At the r²SCAN level, trigonal Nb3VC3Si [P3m1, No. 156] (uniaxial strain ε = -3% along [1-100]) shows an atomic volume of 11.9 Å³/atom.

At the GGA-PBEsol level, LaAgTi2O6 [P4/mmm] (+1.2% biaxial strain in the (001) plane) shows an atomic volume of 11.7 Å³/atom.

At the LDA level, cubic magnesium germanide (pressurized to 1 GPa) (remark: doubtful: the gap is so narrow that the bands may be inverted) shows a hole conductivity effective mass (directional harmonic mean) of 0.171 m_0. In the lab, Mg2Ge (CaF2 type, Fm-3m) at ambient pressure shows a hole mass of 0.31 m_e (single value for the two degenerate upper valence bands).

At the EAM (force field) level, Ni2Cu5 [C2/m] (+2.4% biaxial strain in the (001) plane) shows a strain energy of 7.070 meV per atom and a mean biaxial stress (tension positive) of 3.711 GPa.

According to WC, cubic InB3P4 [P-43m, No. 215] has an atomic volume of 14.6 Å³/atom.

According to GGA-PBE, ZrN [P63/mmc] (+2.25% shear strain between [11-20] and [0001]) has a near-Fermi-level density of states (DOS, window half-width ≈ 0.2 eV) of 0.274 states/eV per atom, a strain energy of 2.083 meV per atom and a shearing stress (τ) of 2.469 GPa.

At the BLYP level, rhombohedral Fe2CoPd [R3m, No. 160] shows a near-Fermi-level density of states (DOS, window half-width ≈ 0.2 eV) of 0.890 states/eV per atom, a ⟨vF⟩ of 2.824 10⁵ m/s, a DOS spin polarization near EF of -66.45 % and a largest single-site spin moment (m_max) of 2.843 Bohr magnetons.

At the HSE06+D3(BJ) level, rhombohedral Mg2CdHg3O6 [R3, No. 146] ((0001) biaxial strain, ε∥ = +2%, ε⊥ = 0) (remark: doubtful: it includes the strain energy of another functional's geometry) shows a strain energy of 14.92 meV per atom.

According to PW91, orthorhombic Mn3Ru3Ge2 [Amm2, No. 38] has a near-Fermi-level density of states (DOS, window half-width ≈ 0.2 eV) of 0.912 states/eV per atom, a DOS spin polarization near EF of -12.86 % and a largest single-site spin moment (m_max) of 2.566 Bohr magnetons.

According to LDA, Cu2AsCl [P-6m2] (at 8 GPa) has an atomic volume of 16.5 Å³/atom.

At the r²SCAN level, monoclinic ordered Li2MgSi0.5Ge0.5O4 [Pm, No. 6] shows a me* of 0.48 m_0.

According to HSE, a nanosheet of ordered Sc2S1.5Se1.5 has a calculated Eg (direct) of 2.542 eV.

At the EAM (force field) level, orthorhombic TaW3 [Ama2, No. 40] (uniaxial strain ε = +2.25% along [001]) shows an atomic volume of 17.2 Å³/atom.

At the GGA-PBEsol level, monoclinic silver carbonate (Ag2CO3) [C2/m, No. 12] shows a crystal density of 6.047 g/cm^3, an average nearest-neighbor distance of 1.683 Å, a unit-cell parameter a of 9.194 Å, a b-axis lattice constant of 5.075 Å, a lattice parameter c of 6.971 Å and an interaxial angle β in the conventional cell of 111.4 °. Measurements on Ag2CO3 (P21/m) find a density of 6.077 g/cm³ (given as specific gravity).

At the HSE level, rhombohedral CdTi2SnO6 [R3, No. 146] (+5.4% shear deformation between [0001] and [11-20]) shows a calculated Eg (direct) of 2.811 eV.

At the MS2 level, monoclinic ordered PtGe0.25Si0.75 [Pm, No. 6] (remark: doubtful: it includes the strain energy of another functional's geometry) shows a ΔHf of -0.54 eV per atom.

At the GGA-PBE level, Nd3Co2Si3 [Cmcm] shows an atomic volume of 20.0 Å³/atom.

According to vdW-DF-C09, orthorhombic magnesium manganite (MgMn2O4) [Cmc21, No. 36] has a magnetic moment of 0.00 μB per atom. In experiments on MgMn2O4 (phase not stated), the saturation moment per atom is 0.029 μB (4.2 K, approximate).

According to PET-OMat-S (machine-learned potential), monoclinic W3VGeSi7 [Cm, No. 8] has a minimum optical phonon frequency ω_min at the Γ point (imaginary modes negative) of 97.73 cm^-1.

At the RPBE level, monoclinic ordered Zr0.25Ti0.75Si [Pm, No. 6] shows an atomic volume of 16.0 Å³/atom.

At the GGA-PBE level, baddeleyite-type hafnium oxide ((100)-plane biaxial strain: -1.5%) shows a maximum first-shell bond length around hafnium of 2.244 Å and a (100) out-of-plane strain of 1.105 %.

At the r²SCAN level, cubic LuRu3C [Pm-3m, No. 221] ((110)-plane biaxial strain: +2.4%) shows a crystal density of 11.39 g/cm^3, an average nearest-neighbor distance of 2.229 Å, a shortest Lu–neighbor distance in the first coordination shell of 2.858 Å, a maximum first-shell bond length around lutetium of 2.973 Å and a (110) out-of-plane strain of -1.570 %.

According to PET-OMAD-S (machine-learned potential), orthorhombic ordered NbAs0.5P0.5 [Imm2, No. 44] (uniaxial strain ε = +1.5% along [010]) has a strain energy of 1.870 meV per atom and a uniaxial tensile stress (negative in compression) of 2.468 GPa.

At the GGA-PBE level, trigonal Sc2YN3 [P-3m1, No. 164] (remark: doubtful) shows a Voigt–Reuss–Hill shear modulus of 135.6 GPa, an E_VRH of 325.5 GPa, a single-crystal elastic constant C11 of 361.8 GPa, a single-crystal elastic constant C12 of 93.17 GPa, a single-crystal elastic constant C13 of 84.94 GPa and a single-crystal elastic constant C33 of 379.4 GPa.